monoclinic HfO2, space group P21/c, with Ba on 6.25% and Mo on 6.25% of cation sites (fully relaxed, single Hf28Ba2Mo2O64 SQS) was studied in r²SCAN (remark: not checked against measurements), where its mean optical permittivity equals 4.68.